Computed values

At the r2SCAN on r2SCAN+rVV10 geometries level, an unsupported 6-cation-layer ZrO2 (-111) slab cleaved from the monoclinic P21/c phase (bare, 1 Sn_Zr per 44 Å² cell, dopants in the surface cation layer) (remark: not checked against measurements) shows a solution energy (taking up rutile SnO2 and giving off monoclinic ZrO2) of 0.241 eV per Sn and a ΔE_vac(doped) − ΔE_vac(undoped) with ΔE_vac taken as dopant-side face minus far face of 0.06 eV.